Simulation summary

## third TS of the aqueous InCl2(H2O)-SbH2 + HBr reaction (In-Sb bond-breaking pathway, cluster model of InSb), 3 further explicit waters, etchant at 1 mol/L, its parts already together, a path on which the metal first binds the new group; at this point: In-Sb breaks
ωB97M-V/SMD//B3LYP-D4 results
In(central)–Sb(leaving) Wiberg index: 0.19